| compound | system | functional | remark | top harmonic frequency among the H vibrations [cm^-1] | net atomic charge of H from Bader analysis [e] |
|---|---|---|---|---|---|
| an O vacancy holding one H in amorphous InGaZnO4 | charge -1, with H bonded to Ga at 1.56 Å, and 2.62 Å from the nearest O | r2SCAN | a learned potential made the glass; this method's wavenumbers just missed their lab check | 1866 | -0.44 |